Simulation summary

LAK on r²SCAN geometries gives InP (F-43m) with Cd replacing 3.12% of the In atoms (6.1×10²⁰ cm⁻³) (periodic array of neutral dopants, at the undoped r2SCAN+rVV10 lattice, no spin-orbit coupling) (remark: not checked against measurements) a Fermi level position below the valence band maximum of the undoped host at the same hole concentration with a jellium background of 0.165 eV. HSE06 predicts that the B$_{\mathrm{Si}}$–S$_{\mathrm{Si}}$ complex in diamond cubic silicon (No. 227) (charge 0, spin 1/2, about C3v symmetry, nucleus: S with 3 Si at 2.32 to 2.33 Å, part of the defect, 3.06 Å from the atom with the most spin) (remark: probably depends on the cell's size; the isotropic part lacks core polarization) has an A$_{iso}$(³³S) of 144 MHz and a dipolar part T of the ³³S hyperfine tensor (A∥ = A$_{iso}$ + 2T) of -0.73 MHz. PBEsol on HSE06 geometries gives the P$_{\mathrm{Ge}}$–Vac$_{\mathrm{Si}}$ complex in zincblende SiGe (an ordered alloy, charge -1, spin 1, about C3v symmetry, nucleus: Ge with 4 Si at 2.40 to 2.41 Å, 4.09 Å from the atom with the most spin, mean of 3 alike) (remark: the ground state is unsure; the isotropic part lacks core polarization) an isotropic ⁷³Ge hyperfine constant of -3.87 MHz and a ⁷³Ge axial hyperfine parameter b (defined by A∥ = a + 2b) of -0.71 MHz. ωB97M-V/C-PCM//B3LYP-D4 gives Si-Si bond oxidation by peracetic acid in water (Si cluster model SiHF$_{2}$-SiH$_{3}$) (3 further explicit waters, etchant at 1 mol/L, multistep oxidation) (remark: this method missed its lab check) a ΔG‡(25 °C, largest rise from reactants or any earlier minimum) of 75.6 kJ/mol and a log10 of the reaction rate per bond in 1/s from the Eyring equation at 25 °C with 1 M etchant of -0.5. r2SCAN gives an O atom (bonded to 1 In, 1 Ga and 2 Zn; 3.16 Å from the defect) at an O vacancy holding one H (charge +1; as H on metal; the missing O was bonded to 1 In and 2 Zn; nearest metals Zn at 2.0 Å, In at 2.1 Å, Zn at 2.3 Å, Ga at 2.8 Å and Ga at 3.0 Å) in amorphous InGaZnO$_{4}$ (remark: such values missed their lab check; a learned potential made the glass) a nuclear quadrupole coupling constant C_Q of ¹⁷O of -2.41 MHz and an asymmetry parameter η of the electric field gradient tensor of 0.43. LDA on r²SCAN+rVV10 geometries gives an unsupported 6-cation-layer (001) slab cleaved from ferroelectric o-HfO$_{2}$ (Pca21) (polar axis c, 1×2 cell, with 3 × (F⁻ added on the positive face and O replaced by F on the negative face) per 52 Å² cell) (remark: not checked against measurements; includes the effect of the field from its faces' net charge; it may have no barrier to the lower form; rough, as the bare film leaves this phase; only metastable) an E(modified film + released H$_{2}$O) − E(bare film + consumed HF), per pair of charges added to the faces of -2.474 eV. optB86b-vdW gives a bilayer of MoSSe (Se-Mo-S from the bottom) on MoSSe (S-Mo-Se from the bottom) in AbA AbA stacking (sites lettered from the bottom, anions in capitals) (remark: not checked against measurements; sensitive to the choice of valence shells) an energy measured from that of the AbA BcB registry of 66.21 meV per unit cell and a distance from the top atomic plane of the lower layer to the bottom atomic plane of the upper layer of 3.804 angstrom. HSE06 (relaxed in HSE06) gives N on O's site in amorphous In-Ga oxide (In:Ga = 1:1) (at an O site originally bonded to Ga at 1.88 Å, Ga at 1.90 Å, In at 2.18 Å) (remark: a learned potential made the glass; not checked against measurements, and a related check on crystals missed; the RPA puts such levels lower in energy; one site in one model; may include the glass's own relaxation) a transition level ε(+/-) measured down from the CBM of 0.71 eV. r²SCAN-D4//ωB97X-D3(BJ) predicts that the gas-phase dissociation BaMe2 → BaMe + CH3 (remark: not checked against measurements) has a dissociation energy at 0 K of 1.90 eV. LDA on r²SCAN+rVV10 geometries gives the RuO$_{2}$/ZnO/RuO$_{2}$ stack in short circuit ((0001)-oriented wurtzite film, O-terminated (101) electrodes) (8 cation planes thick, rutile RuO2 strained to fit the film, abrupt single-domain model) (remark: the same calculation in HSE06 missed its lab check; carriers spilled into the film in r2SCAN+rVV10, so barriers and fields reflect a pinned band edge, not the interface) a Schottky barrier for electrons Φ$_{Bn}$ (P away from the contact) of 0.51 eV, a Schottky barrier for electrons Φ$_{Bn}$ (P toward the contact) of -0.57 eV, a hole Schottky barrier height with polarization pointing away from the interface of 0.25 eV and a hole barrier Φ$_{h}$ at the interface with positive bound polarization charge of 1.34 eV. PBE0-D3(BJ)/SMD//B3LYP-D4 gives the aqueous cleavage of the Si-O bond of Si(OSiH3)F2-OSiH3 (a cluster model of SiO2) by H2F3⁻ (3 further explicit waters, etchant at 1 mol/L, associative path) (remark: this method missed its lab check; in ωB97M-V/SMD it lies below a neighboring minimum, so is no barrier from that side) a Gibbs free energy of TS3 (H transfer) relative to the separated reactants at 25 °C of 10.7 kJ/mol. r²SCAN+rVV10 gives the reaction [C2H3O2]* + Ru(tmm)(CO)3 → [C2H3O2]Ru(tmm)(CO)2* + CO (Ru(tmm)(CO)3 = tricarbonyl(trimethylenemethane)ruthenium) at a full inhibitor layer of acetic acid (bound by AcOH + OH* → C2H3O2* + H2O; 3.8 per nm²), less one molecule per cell, on disordered RuO$_{2}$/Ru(0001) with 3.8 OH nm⁻², a stand-in for ruthenium's native oxide (1.57 nm² cell) (remark: not checked against measurements; one patch of a glass that a learned potential made; the reference layer relaxed to a lower form) a reaction energy before product desorption, relative to the separated reactants of 0.72 eV and a reaction energy including product desorption, relative to the separated reactants of 1.00 eV. HSE06-D3(BJ)//r²SCAN+rVV10 gives the reaction Ru(PhEt)(Et-chd) → Ru(PhEt)* + Et-chd (Ru(PhEt)(Et-chd) = (1-ethyl-1,4-cyclohexadiene)(ethylbenzene)ruthenium) at a full inhibitor layer of acetic acid (bound by AcOH + OH* → C2H3O2* + H2O; 3.4 per nm²) on amorphous SiO$_{2}$ with 4.1 OH/nm² (1.45 nm² cell) (remark: not checked against measurements; from a constrained structure, not a true saddle; one patch of a glass that a learned potential made; the constraint may raise the top; the slab has a lower form; the true top may be higher) an E$_{TS}$ − E(separated reactants) of 2.27 eV, a transition-state energy relative to the adsorbed state of 3.12 eV and a transition-state energy difference between the inhibited and uninhibited surfaces (inhibited − uninhibited, each at its best site) of 1.91 eV. transition-state theory with Eckart tunneling on CCSD(T)//ωB97X-D3(BJ) gives the gas-phase proton-transfer reaction GeH$_{4}$ + HI → GeH$_{3}$I + H$_{2}$ (remark: the same calculation in ωB97M-V missed its lab check on rates; its basis overbinds saddles with such heavy atoms, so the barrier is probably too low) a log10 of the high-pressure-limit rate constant (cm³ molecule⁻¹ s⁻¹) at 100 °C of -36.2, a log10 of the high-pressure-limit rate constant (cm³ molecule⁻¹ s⁻¹) at 200 °C of -31.0, a log10 of the high-pressure-limit rate constant (cm³ molecule⁻¹ s⁻¹) at 300 °C of -27.6 and a log10 of the high-pressure-limit rate constant (cm³ molecule⁻¹ s⁻¹) at 400 °C of -25.1. r²SCAN with HSE06 band edges gives the point defect Au$_{\mathrm{Si}}$ in α-silicon nitride (on the 6c site with 4 N neighbours at a mean 1.74 Å, with the pure elements as reservoirs) (remark: not checked against measurements) a formation energy (E$_{F}$ = E$_{g}$/2) of 8.99 eV and a most stable charge state with the Fermi level at midgap of -2 e. HSE06 (partly with r²SCAN force constants) + T-matrix and Boltzmann transport predicts that Si on Al's site in zinc-blende AlAs (F-43m) (charge +1, no free-carrier scattering) (remark: the same calculation in r2SCAN missed its lab check on dopants that give free carriers; the defect's scattering is probably a little low) has a κ$_{lat}$(300 K) at a defect concentration of 1×10¹⁷ cm⁻³ of 100 W m-1 K-1, a lattice component of the thermal conductivity at 300 K with 1 × 10¹⁸ defects per cm³ of 99.6 W m-1 K-1, a phonon thermal conductivity at 300 K and a defect density of 1 × 10¹⁹ cm⁻³ of 95.8 W m-1 K-1, a lattice thermal conductivity at 300 K for a defect concentration of 1 × 10²⁰ cm⁻³ of 74.6 W m-1 K-1 and a κ$_{L}$ at 300 K with 1 × 10²¹ defects/cm³ of 38.8 W m-1 K-1. PBEsol gives the Au$_{\mathrm{Ti}}$–Vac$_{\mathrm{Ti}}$ complex in delta-titanium mononitride (in the lowest form on its migration path) (remark: not checked against measurements) an Ω$_{rel}$ of 7.5 Å3. HSE06 predicts that oxygen vacancy (V_O) in the vicinity of the SiO$_{2}$/Si(110) interface (5.5 Å into the amorphous SiO2 from interface 2, at a site bonded to 2 Si) (remark: one site in one model; one charge is only metastable; this method missed its lab check; includes rebonding) has a mass-weighted atomic displacement on charge capture or emission, ΔQ (+1/0) of 13.5 amu^½ Å. r²SCAN + a Boltzmann size-effect model predicts that Al2CuMg (Cmcm) ((100) top surface, current in that plane and perpendicular to [001], single crystal with fully diffuse surfaces) (remark: not checked against measurements; its bulk resistivity comes from a calculation that missed its lab check) has a 295 K resistivity of a 5 nm-thick film of 19.7 μΩ cm, a 295 K resistivity of a 10 nm-thick film of 15.1 μΩ cm and a 295 K resistivity of a 20 nm-thick film of 12.1 μΩ cm. r²SCAN ΔSCF on HSE06 geometries predicts that a Si atom (bonded to 1 O at 1.66 Å and 3 Si at 2.38 to 2.40 Å; 0.6 Å into the Si from the Si/SiO2 interface at the channel's lower face) in a stack of HfO$_{2}$/SiO$_{2}$/Si(110) (remark: atoms' shifts narrowly missed their lab check; one small model of the interface; the frozen core made Si's shifts 12% too large in test molecules) has a Si 2p binding energy shift relative to the average inside the Si layer of 0.88 eV. harmonic transition-state theory on optB88-vdW//rev-vdW-DF2 gives adsorbed Ru(C2H5)F4 + adsorbed H → adsorbed RuF4 + adsorbed C2H6 on Al-terminated RuAl(100) (remark: the same calculation in rev-vdW-DF2 missed its lab check on barriers; the saddle is only one stage's, and another may be higher; a much lower path may exist; DFT didn't follow the whole path) a log10 of the forward rate coefficient in s⁻¹ per surface site at 200 °C, for unit coverages of the reactants of -2.8, a log10 of the forward rate coefficient in s⁻¹ per surface site at 300 °C, for unit coverages of the reactants of -0.1, a log10 of the forward rate coefficient in s⁻¹ per surface site at 400 °C, for unit coverages of the reactants of 1.8 and a log10 k$_{b}$ (s⁻¹ per site, unit coverages) at 300 °C of -3.0. r²SCAN+rVV10//rev-vdW-DF2 gives NH$_{3}$(ads) → NH$_{2}$(ads) + H(ads) on Mo(110) at a CH$_{2}$CHCH$_{2}$ precoverage of 2.7 nm⁻² (1.12 nm² cell) (remark: the same calculation in rev-vdW-DF2 missed its lab check on clean surfaces' barriers; the barrier may be too high, as the path starts above the reactants' lowest state) an activation energy (E$_{a}$) relative to the adsorbed reactant state of 0.86 eV, a reverse activation barrier from the separately adsorbed products of 1.90 eV and a ΔE$_{TS}$ relative to the clean surface (gas-phase reference for both) of 0.36 eV. rev-vdW-DF2 predicts that the elementary step Ru(CH$_{3}$NC(CH$_{2}$)NCH$_{3}$)(ads) → Ru(ads) + CH$_{3}$NC(CH$_{2}$)NCH$_{3}$(ads) on the Ru(10$\bar{1}$1) surface has a transition-state Ru–N bond length for the bond being broken of 2.61 angstrom, a magnitude of the TS imaginary frequency with the slab atoms held fixed of 251 cm^-1, a net atomic Bader charges summed over the adsorbate in the transition state of -0.80 e and a ΔE$_{ZPE}$‡ for the forward reaction of -0.04 eV. r²SCAN on r²SCAN+rVV10 geometries gives the reaction Si-H + H2O → Si-OH + H2 of one molecule with one Si-H bond in a-SiCN:H (39 at.% H, Si$_{36}$N$_{22}$C$_{28}$H$_{54}$) (at one 1.5 Å bond picked as typical, with the attacked Si bonded to 1 H, 1 N and 2 C, and the leaving H to 1 Si) (remark: not checked against measurements; the glass is a bond-switching model) an energy of the unreacted molecule adjacent to the bond vs. the isolated molecule and guest-free glass of -0.32 eV.